First-principles data

a Cu3Au-type InPt<sub>3</sub>(111) slab (11.5 Å thick) was studied in PBEsol+SOC, where its density of states within about 0.2 eV of the Fermi energy equals 0.810 states/eV per atom.
a trigonal CdTlSbBr<sub>6</sub>(11-20) slab (space group P312) (7.1 Å thick) was studied in r²SCAN+rVV10, where its EA equals 3.7 eV.
Within vdW-DF3-opt1, monoclinic MoTi<sub>2</sub>ZrN<sub>2</sub> (space group P2/m) is found to have a density of states within about 0.4 eV of the Fermi energy of 0.523 states/eV per atom.
Within GGA-PBEsol, a tetragonal PdRhFe(110) slab (space group P4/nmm) (5.7 Å thick) is found to have a surface energy per unit area of 2.3 J m⁻².
Within r²SCAN, BaN3Br (space group P21/m) is found to have a 50th-percentile optical transition energy of 7.925 eV.
A neutral copper vacancy defect (site 1 of 2) in rhombohedral Cu<sub>4</sub>Ag<sub>3</sub> (space group R3) (supercell of 28 atoms) was studied in GGA-PBEsol, where its density of states within about 0.4 eV of the Fermi energy equals 0.291 states/eV per atom.
Within DFT-LDA, lithium substituting for platinum in a sheet of PtTeSe<sub>4</sub> (doped with 25% lithium) is found to have a work function of 5.6 eV.
A (100) thin film of SnAgNi<sub>2</sub> (~9 Å thick ({0001} of the parent hexagonal lattice), outermost Sn replaced by Sb) was studied in vdW-DF2, where its work function equals 4.5 eV.